Simulation summary

S(110) surface in Pa-3; r²SCAN+D4; surface energy σ 0.14 J m⁻²
Cs10Rb2TiPb5Sn3S4(110) surface in P-1; r²SCAN+rVV10; surface energy σ 0.19 J m⁻²
Fe5Co3Al20(010) surface in Amm2; r²SCAN; surface energy σ 1.62 J m⁻²
Zn2SiO4(001) surface in P4122; r²SCAN; surface energy σ 1.07 J m⁻²